Calculated properties

the CrOCl$_{3}$ + Cl⁺ + 2e⁻ channel in the electron ionization of gas-phase CrOCl$_{4}$ was studied in PBE0-D3(BJ)//ωB97X-D3(BJ) (remark: not checked against measurements), where its reaction threshold energy from thermochemistry at 0 K equals 13.67 eV.
The reaction Ga* + 3 F* + 2 HNMe2(g) → Ga vacancy + GaF(NMe2)2(g) + 2 HF(g) at a top Ga atom (originally bonded to 5 F) on (01-12) GaF$_{3}$ at the fivefold site (2.01 nm² surface cell) was studied in r2SCAN+rVV10 (remark: this method missed its lab check on which materials etch), where its overall reaction energy per atom removed equals 5.53 eV.
A B atom (bonded to 4 H and B) of intact adsorbed B2H6 on Ru(0001) with a quarter monolayer of atomic oxygen adsorbed at hcp hollows in a (2×2) arrangement (at a coverage of 0.99/nm²) was studied in r2SCAN+rVV10 (remark: at best metastable, as a reacted form is lower), where its B-H bond length (min) equals 1.19 Å, its largest bond length d(B–H) equals 1.33 Å, its boron–boron bond length equals 1.74 Å and its height above the topmost non-hydrogen atom of the adsorbate-free surface equals 2.5 Å.
C$_{2}$H$_{2}$* dissociation to 2 CH* on Rh(111) pre-covered with 4.0 N atoms/nm² (surface cell area 1.01 nm²) was studied in harmonic transition-state theory on RPBE//rev-vdW-DF2 (remark: the saddle has no imaginary mode on a rigid slab; any barrier to entering the layer is left out; DFT didn't follow the whole path), where its decadic logarithm of the reactive sticking coefficient at 300 °C in the absence of blocking by the layer equals 0.0.
BH$_{2}$Cl on Mo(110) was studied in rev-vdW-DF2, where its ΔZPE_ads equals 0.03 eV, its q$_{ads}$ (Bader) equals -0.76 e, its Δφ on adsorption at 1.12 nm² per adsorbate equals -0.11 eV and its highest harmonic vibrational frequency of the adsorbate equals 1990 1/cm.
Within r2SCAN meta-GGA, a Zn atom (bonded to 3 O; to 5 O without the defect; 1.78 Å from the defect) at an O vacancy (charge 0; the missing O was bonded to 1 Ga and 2 Zn; nearest metals Zn at 1.6 Å, Ga at 1.7 Å, Zn at 1.8 Å, Zn at 2.7 Å and Zn at 3.3 Å) in amorphous InGaZnO$_{4}$ (remark: such values missed their lab check; a learned potential made the glass) is found to have a zinc-67 quadrupolar coupling C_Q of -22.5 MHz and a quadrupole asymmetry parameter η of 0.78.
AlF$_{2}$I* dissociation to AlF$_{2}$* + I* on the NiAl(110) surface exposing both Al and Ni was studied in harmonic transition-state theory on RPBE//rev-vdW-DF2, where its log10 of the reverse rate constant in s⁻¹ at 300 °C, per site at unit coverages equals 10.4 and its log10 of the probability of reaction per surface impingement from the gas at 300 °C equals 0.0.
The reaction AsH2C(CH3)3(g) → AsHC(CH3)3* + H* (dissociative adsorption) at the two atoms of one dimer (bare Si and bare Si) on otherwise H-covered Si(001)-2×1 (2.36 nm² cell) was studied in r2SCAN+rVV10, where its As-Si bond length of the newly formed bond in the product equals 2.38 Å and its H-Si bond length of the newly formed bond in the product equals 1.49 Å.
absorbed moisture (a single H2O, molecular or as two -OH groups) in amorphous indium-gallium-zinc oxide with a metal atom ratio of 4:2:3 (at a site beside a void where it rests at charge 0 as two hydroxyls, with O bonded to Zn at 2.02 Å, In at 2.18 Å, In at 2.43 Å, and O bonded to Zn at 2.01 Å, Zn at 2.07 Å, In at 2.42 Å, Fermi level at the conduction band minimum, against water vapour) was studied in HISS (remark: a learned potential made the glass; not checked against measurements, and a related check on crystals missed; without dispersion; one site in one model), where its formation energy of the defect in the 0 charge state equals -0.61 eV.
A La-on-B substitution in zincblende BP in F-43m, cubic (charge state 0, optimized geometry with off-center La, 1E20 defects/cc) was studied in r2SCAN + T-matrix and Boltzmann transport (remark: this method missed its lab check; rough, as an atom is too loosely held to be harmonic), where its thermal conductivity (lattice part, 200 K) equals 106 W/mK, its thermal conductivity (lattice part, 400 K) equals 81.3 W/mK and its thermal conductivity (lattice part, 600 K) equals 66.8 W/mK.
Within r2SCAN+rVV10, the reaction (O)2Hf(NEtMe)2* + H2O → (O)2Hf(NEtMe)(OH)* + HNEtMe (co-reactant's ligand exchange; following O-H* + Hf(NEtMe)4 → O-Hf(NEtMe)3* + HNEtMe and then O-H* + O-Hf(NEtMe)3* → (O)2Hf(NEtMe)2* + HNEtMe; the grafted Hf is bonded to two O of the surface) on non-crystalline SiO$_{2}$ with 4.1 surface OH per nm² (1.45 nm² surface cell) (remark: one patch of a glass that a learned potential made; the reference surface relaxed to a lower form) is found to have a d(H–N) at the TS (bond formed) of 1.44 Å, a d(Hf–O) at the TS (bond formed) of 2.36 Å, a transition-state interatomic distance of the O–H bond broken in the reaction of 1.13 Å, a transition-state interatomic distance of the Hf–N bond broken in the reaction of 2.15 Å and a lower bound on the imaginary frequency of the transition state of 596 1/cm.
the gas-phase reaction TaH4 → TaH3 + H was studied in r2SCAN-D4//PBE0-D3(BJ) (remark: not checked against measurements; spin-orbit coupling is treated only roughly), where its bond dissociation enthalpy (BDE) at 298 K equals 296.0 kJ/mol.
R-stacked bilayer WS$_{2}$ sliding from the AbA BcB to the AbA CaC configuration (under a normal load of 8 GPa, stacking sequence read from the bottom, uppercase = anion) was studied in r2SCAN+rVV10 (remark: not checked against measurements), where its a (constrained to the monolayer lattice constant a$_{ML}$) equals 3.173 Å, its shift in the vacuum electrostatic potential step, Δ(V$_{above}$ − V$_{below}$) equals 283.8 mV, its reversible 2D polarisation P$_{⊥}$ (half the absolute change in perpendicular dipole moment per unit area) equals 1.256 pC/m, its energy barrier to lateral sliding of the layers equals 54.44 meV per unit cell, its areal sliding energy barrier equals 6.242 meV/Å² and its interlayer shear strength equals 1702 MPa.
A C atom (in C6H15InN; bonded to 2 H and 2 C) of reacted (3-dimethylaminopropyl)dimethylindium (split into C6H15InN (on Cu) and CH3 (on Cu)) on pristine Cu(111) (at a coverage of 1.14/nm²) was studied in PBEsol ΔSCF on r2SCAN+rVV10 geometries (remark: not checked against measurements; other products may be lower), where its core-level C 1s binding-energy shift (relative to C bonded to 2 H and 2 C in gaseous InMe2(dmp), after adding the adsorbate-free surface's work function) equals -0.85 eV.
Within PBE0-D3(BJ)/SMD//B3LYP-D4 with 12 explicit outer waters, the solution-phase equilibrium SO$_{3}$²⁻ + [Ni(H$_{2}$O)$_{6}$]²⁺ ⇌ [Ni(SO$_{3}$)(H$_{2}$O)$_{5}$]⁰ + H$_{2}$O (solvent: water) (ligand, in any protonation state: sulfite) (remark: the same calculation in ωB97M-V/SMD missed its lab check; the method's mean absolute error on like measurements is 2.2 log units) is found to have a log10 of the association constant at 25 °C of 8.2.
A Ga atom (bonded to 4 O; to 5 O without the defect; 2.84 Å from the defect) at an O vacancy (charge +2; the missing O was bonded to 3 Ga; nearest metals Ga at 2.3 Å, Ga at 2.3 Å, Ga at 2.6 Å, Ga at 2.8 Å and Ga at 3.5 Å) in amorphous Ga-Zn-O with Ga:Zn = 5:1 was studied in HSE06 on r2SCAN geometries (remark: such values missed their lab check; a learned potential made the glass), where its ⁷¹Ga C_Q equals 18.6 MHz.
Within r2SCAN meta-GGA, absorbed moisture (a single H2O, molecular or as two -OH groups) in amorphous indium-gallium-zinc oxide with a metal atom ratio of 2:1:1 (at a site beside a void where it rests at charge 0 as two hydroxyls, with O bonded to Zn at 2.07 Å, In at 2.16 Å, In at 2.55 Å, and O bonded to Zn at 1.99 Å, In at 2.10 Å, Fermi level at the conduction band minimum, against water vapour) (remark: a learned potential made the glass; not checked against measurements, and a related check on crystals missed; without dispersion; one site in one model; includes a lasting rearrangement of the glass) is found to have a formation energy of the defect in the 0 charge state of -1.27 eV.
Within HSE06 on r2SCAN+rVV10 geometries, wurtzite GaN with Y on 4.17% of the cation sites (stress-free, one quasi-random Ga46Y2N48 cell, uniform polarization reversal through the layered hexagonal structure) (remark: not checked against measurements) is found to have a ferroelectric switching barrier of 455.3 meV per formula unit.
A W-on-Zr substitution in Pb$_{2}$ZrTiO$_{6}$ in R3m, rhombohedral was studied in r2SCAN meta-GGA (remark: this charge state isn't settled), where its net atomic charge of W from Bader analysis, defect charge state 0 equals 2.64 e.
a regular Ga-O bond near the interface of amorphous Al2O3 on amorphous In3GaZn2O8 (0.4 Å into the amorphous Al2O3 from interface 1, total charge 0, reaction: Ga-O + NH3 → Ga-NH2 + H-O) was studied in RPBE (remark: one path at one site in one model; the products have a lower arrangement; not checked against measurements), where its energy of the reaction-path end point relative to the neutral site and NH$_{3}$ at infinite separation equals 2.86 eV.
SiHI$_{3}$* on Si-terminated C54-TiSi$_{2}$(111) was studied in detailed balance with unit sticking on r2SCAN+rVV10//rev-vdW-DF2 (remark: the same calculation in rev-vdW-DF2 missed its lab check on binding energies; some starts fell apart, so it may be short-lived), where its log10(k$_{des}$/s⁻¹) at 200 °C equals 11.1, its log10(k$_{des}$/s⁻¹) at 300 °C equals 12.1 and its log10(k$_{des}$/s⁻¹) at 400 °C equals 12.7.
ligand substitution in aqueous medium according to [Ce(HO$_{2}$)$_{2}$(H$_{2}$O)$_{5}$]⁺ + HO$_{2}$⁻ → [Ce(HO$_{2}$)$_{3}$(H$_{2}$O)$_{3}$] + 2 H$_{2}$O (ligand, in any protonation state: peroxide) was studied in PBE0-D3(BJ)/SMD//B3LYP-D4 with no outer waters (remark: the same calculation in ωB97M-V/SMD missed its lab check; the method's mean absolute error on like measurements is 8.8 log units), where its log10 of the association constant at 25 °C equals 10.3.
Within HISS, an O vacancy near the interface of monoclinic HfO2(001) on amorphous SiO2 (6.2 Å into the amorphous SiO2 from interface 2, at a site bonded to 2 Si) (remark: one site in one model; includes a wider rearrangement of the stack; not converged with the cell's size; the same calculation in HSE06 missed its lab check) is found to have a Fermi level above the monoclinic HfO$_{2}$ VBM at which charge states +2 and 0 have equal formation energy of 3.35 eV.
Within HSE06 on r2SCAN geometries, an O atom (bonded to 4 In; 2.68 Å from the defect) at an O vacancy holding one H (charge +1; as H on metal; the missing O was bonded to 1 In and 2 Ga; nearest metals Ga at 1.8 Å, In at 2.0 Å, Ga at 2.7 Å, Ga at 3.0 Å and In at 3.2 Å) in amorphous In-Ga oxide (In:Ga = 1:1) (remark: such values missed their lab check; a learned potential made the glass) is found to have a ¹⁷O QCC (C_Q) of 2.10 MHz.
Within PBEsol ΔSCF on r2SCAN geometries, an O atom (bonded to 3 Hf at 2.12 to 2.18 Å and 1 Ti at 2.25 Å; 5.1 Å from the defect's centre; 2.2 Å into the monoclinic HfO2(010) from the electrode's outer plane) at an O vacancy (4.2 Å into the monoclinic HfO2(010) from the electrode's outer plane) in a stack of monoclinic HfO2(010) between TiN(001) electrodes (remark: atoms' shifts narrowly missed their lab check; one small model of the interface; the stack has a lower, rebuilt form; atoms move off their sites; the shift's zero is unsure by a few tenths of an eV) is found to have a BE(O 1s) − mean BE(O 1s in defect-free monoclinic HfO$_{2}$(010), 3–5.5 Å from the metal) of 0.39 eV, an initial-state contribution to the O 1s core-level shift relative to the average line 3 to 5.5 Å from the metal in defect-free monoclinic HfO$_{2}$(010) of 0.65 eV and an O 1s core-level shift due to final-state effects, taking as reference the mean line 3 to 5.5 Å from the metal in the defect-free monoclinic HfO$_{2}$(010) film of -0.26 eV.
The recoil ejection of F from the surface of bare TiN(100) + 2.8 F/nm² (6.479 eV F recoil perpendicular to and away from the surface, outermost site, 1 F–Ti surface bond, cell area 0.71 nm², 0 K, one run) was studied in r2SCAN molecular dynamics (remark: the fragment may still share charge with the slab where its flight was stopped), where its local magnetic moment in the atomic spheres of the F at 6.9 fs equals 0.00 μB, its local magnetic moment in the atomic spheres of the F at 14.91 fs equals 0.00 μB, its local magnetic moment in the atomic spheres of the F at 22.7 fs equals 0.00 μB, its local magnetic moment in the atomic spheres of the F at 33.47 fs equals 0.22 μB and its local magnetic moment in the atomic spheres of the F at 45.47 fs equals 0.35 μB.
Within HSE06 hybrid DFT, P_In near the interface of HfO$_{2}$ on InP(001) with In termination (3.6 Å into the InP from interface 1, the upper cation-terminated (001) face of InP against HfO2, at a site bonded to 4 P, Fermi level at the VBM of InP, against black P and tetragonal In) (remark: one site in one model; a hybrid's energy for a metal is a doubtful reference; not checked against measurements) is found to have a formation energy, charge state 0 of 2.55 eV.
The reaction [C5H7O2]* + HfCl4 → Cl* + [C5H7O2]HfCl3* at a full inhibitor layer of acetylacetone (enol) (bound by Hacac + OH* → C5H7O2* + H2O; 2.8 per nm²) on Cu$_{2}$O(100) with a bridging OH density of 5.6 nm⁻², as a model of the native oxide on Cu (1.43 nm² slab cell, gas phase at 10 Pa) was studied in transition-state theory on r2SCAN+rVV10 (remark: not checked against measurements; a product has no bond to the surface, and might desorb; from a constrained structure, not a true saddle; other bonds change too; with estimated vibrations), where its base-10 logarithm of the reverse rate coefficient in s⁻¹ at 250 °C equals 2.0.
Within B2GP-PLYP-D3(BJ)//ωB97X-D3(BJ), the gas-phase ion-pair dissociation e⁻ + B(GeH$_{3}$)Cl$_{2}$ → B(GeH$_{3}$)Cl⁺ + Cl⁻ + e⁻ (remark: not checked against measurements) is found to have a reaction threshold energy from thermochemistry at 0 K of 8.30 eV.
The reaction Ni* + 2 HCl(g) + 2 NMe3(g) → Ni vacancy holding 2 H + NiCl2(NMe3)2(g) at a top Ni atom (originally bonded to 5 O) on clean NiO(100) slab (1.38 nm² surface cell) was studied in RPBE//r2SCAN+rVV10 (remark: not checked against measurements), where its overall reaction energy per atom removed equals -1.23 eV.
Within PBE0-D3(BJ), the gas-phase reaction Zr(tBu)4 → Zr(tBu)3 + tBu is found to have a Zr-C bond distance to the departing ligand in the reactant complex of 2.256 Å, a cumulative Wiberg-Mayer bond order of the leaving ligand to the remaining fragment of 0.78, a k$_{rel}$ (relaxed force constant) of the bond undergoing dissociation of 156 N/m, a Bader charge of the leaving ligand in the reactant of -0.53 e and an electronic bond dissociation energy without fragment relaxation of 317 kJ/mol.
Within transition-state theory on optB88-vdW//r2SCAN+rVV10 (no better than guessing on published processes), the initial uptake of methoxo(methyl)bis(methylcyclopentadienyl)hafnium with no inhibitor on bare W(110) versus amorphous Si$_{3}$N$_{4}$ with 4.3 NH$_{2}$ and 4.3 NH per nm² (10 Pa precursor partial pressure) (remark: r2SCAN+rVV10 missed its lab check on sticking probabilities; first steps on ideal surfaces, not a film's selectivity; one patch of a glass that a learned potential made; the slab has a lower form; this approach missed its lab check on selectivity; uptake on W(110) may be too high) is found to have a log10 of the uptake selectivity for W(110) over Si$_{3}$N$_{4}$ (ratio of rates) at 150 °C of 6.7, a log10 of the uptake selectivity for W(110) over Si$_{3}$N$_{4}$ (ratio of rates) at 250 °C of 7.1 and a log10 of the uptake selectivity for W(110) over Si$_{3}$N$_{4}$ (ratio of rates) at 350 °C of 7.4.